First-principles data

Bi₁₅Sc₁₆AlO₄₈ (bismuth scandium aluminum oxide) (No. 146) by r2SCANh => calculated Eg^SOC 3.75 eV, mass density 7.22 g/cc, energy relative to competing phases 66 meV atom⁻¹
Mg₂ZnAs₂ (magnesium zinc arsenide) (No. 156) by r2SCAN => mass density 4.38 g/cc, energy relative to competing phases 9 meV atom⁻¹, E_coh 2.73 eV/atom
Ni5B2 (C2/c), (110) surface, no spin by r2SCAN => electron work function 4.69 eV
cubic Laves phase lanthanum dialuminide(111) surface (No. 227) by r2SCAN => electron work function 2.67 eV